When a freestanding 1.42-nm-thick (111)-oriented thin film of scandium trialuminide (Al3Sc) (No. 221) (6 atomic layers) is calculated with RPBE on rescaled r2SCAN geometries (remark: not checked against measurements), the formation energy per atom relative to the parent bulk crystal at 0 K is 0.172 eV atom⁻¹ and the effective surface energy γ_eff at 0 K (excess energy per nominal area) is 1.11 J/m^2.
When an O atom (bonded to H and C, and to Ge of the surface) of intact adsorbed iPrOH on bare Ge(100) p(2×2) surface with tilted dimers (coverage 0.78 per nm²) is calculated with HSE06 ΔSCF on r2SCAN+rVV10 geometries (remark: not checked against measurements), the core-level O 1s binding-energy shift (relative to O bonded to H and C in gaseous iPrOH) is -0.12 eV.
We ran r2SCAN on HSE06 geometries on oxygen-site fluorine neighboring a vacant silicon site (FO–VSi) in alpha-quartz silicon(IV) oxide (charge 0, spin 1/2, about C1 symmetry, nucleus: O with 1 O at 1.45 Å and 1 Si at 1.69 Å, 2.81 Å from the atom with the most spin) (remark: in a test radical the isotropic part was over 25% off the all-electron value) and found that its ¹⁷O hyperfine coupling (A_xx + A_yy + A_zz)/3 is -11.4 MHz and its electron–nuclear dipolar coupling constant T for ¹⁷O (A∥ = A_iso + 2T) is -3.69 MHz.
When [Hf(OH)6]²⁻(aq) + Cl⁻(aq) + H⁺(aq) ⇌ [HfCl(OH)5]²⁻(aq) + H2O is calculated with ωB97M-V/SMD//B3LYP-D4 with no outer waters and a literature proton hydration energy (remark: not checked against measurements, and ωB97M-V/SMD's mean absolute error on binding constants is 8.1 log units), the decadic logarithm of K_eq at 25 °C is 13.4 and the ΔG°_rxn(25 °C) is -76.4 kJ/mol.
We ran B2GP-PLYP-D3(BJ)//ωB97X-D3(BJ) on the gas-phase ion-pair formation e⁻ + Mo(NtBu)2(NMe2) → Mo(NtBu)2⁺ + NMe2⁻ + e⁻ (remark: not checked against measurements; spin-contaminated) and found that its minimum energy thermochemically required for the reaction at 0 K is 9.83 eV.
We ran r2SCAN+rVV10 on an unsupported 5-cation-layer (111) slab cleaved from ferroelectric o-Hf0.5Zr0.5O2 (Pca21) (polar axis c, Hf and Zr in alternate planes, with 1 NH3 taken up on each face per 45 Å² cell) (remark: not checked against measurements) and found that its ⟨M–O⟩ bond length of 4-coordinated O at the negative polar (P⁻) termination is 2.20 angstrom and its average Bader charge of 4-fold cation-coordinated oxygen at the negatively polarized surface is -1.34 e.
We ran RPBE on S substituting for Co at the coincidence interface of B20 CoSi(001) with Ru(0001) (one solute atom per 0.96 nm², matched at 5:15 surface cells, rotated by 11.6°, Ru strained by 2.5% and -1.4%) (remark: the same calculation in r2SCAN missed its lab check; an idealized interface, with no sites tried inside the Ru; the interface was relaxed in a higher electronic state; the host has moments that may be an artifact; the conductor would break within itself first) and found that its Rice-Wang ΔW_sep per solute, solute retained on the cleaved CoSi surface (< 0 embrittling) is -1.67 eV.
When the reaction BH3(g) → BH2* + H* (dissociative adsorption) at the two atoms of the upper terrace's last dimer (bare Si and bare Si) on otherwise H-covered Si(001)-2×1 with rebonded SB steps (4.73 nm² cell) is calculated with RPBE//r2SCAN+rVV10 (remark: not checked against measurements), the adsorption energy before reaction (negative if bound) is -1.80 eV and the ΔE_rxn from the separated reactants to the product is -1.77 eV.
We ran PBE0-D3(BJ) on r2SCAN+rVV10 geometries on the reaction Si-N + H2S → Si-SH + H-N of one molecule with one Si-N bond in Si3N4 in non-crystalline form (at one 1.74 Å bond picked as typical, with the attacked Si bonded to 4 N, and the leaving N to 3 Si at angles of 109° and 130° to the bond) (remark: not checked against measurements; a learned potential made the glass; other bonds change too) and found that its pre-reaction complex (PRC) formation energy from the free gas molecule and the empty glass host is 3.06 eV.
We ran ωB97M-V/SMD//B3LYP-D4 on TS2 for Ge–O bond cleavage in Ge(OH)2F-OGe(OH)3 (GeO2 cluster model) by aqueous HF2⁻ (3 further explicit waters, etchant at 1 mol/L, associative path; at this point: Ge-F forms and H transfer) and found that its Wiberg bond index of the Ge–O bond to the leaving group is 0.62, its intrinsic atomic orbital (IAO) charge on the Ge center is 1.77 e, its IAO partial charge of the leaving oxygen atom is -0.92 e and its Wiberg index of the developing Ge···F bond is 0.10.
When Br2/α-Al2O3(0001) (clean surface) (coverage 0.73 per nm², intact) is calculated with RPBE-D3//r2SCAN+rVV10 (remark: not checked against measurements), the ΔE_ads (negative means binding) is -0.72 eV.
When gaseous MgS (name: magnesium monosulfide) is calculated with ωB97M-V//ωB97X-D3(BJ), the E(cation//cation) − E(cation//neutral) is -0.09 eV and the energy change on structural relaxation of the anion after vertical electron attachment is -0.06 eV.